Computed values

Calculations on AgCuGaInSe4 (No. 82) with GW (G₀W₀@r2SCAN) yield a theoretical minimum direct band gap of 0.99 eV, a theoretical Eg^SOC of 0.96 eV and a theoretical minimum direct band gap with spin-orbit coupling of 0.96 eV.

Calculations on In2TaTi5 (No. 139) with r2SCAN with spin–orbit coupling yield an orbital moment μL of Ta for spins parallel to the c axis of -0.009 μB.

Calculations on the 197Au Mössbauer spectrum of Sr2MgAu2 (Immm) with r²SCAN yield a nuclear quadrupole splitting of Au of 1.79 mm/s, an electric field gradient Vzz at Au of 16.6 ×10²¹ V/m² and an asymmetry parameter of the electric field gradient at Au of 0.31.

With r²SCAN, we obtain for Au-197 Mossbauer data on Ag2AuSr (No. 63) a nuclear quadrupole splitting of Au of 1.95 mm/s, an electric field gradient Vzz at Au of 18.3 ×10²¹ V/m² and an asymmetry parameter of the electric field gradient at Au of 0.15.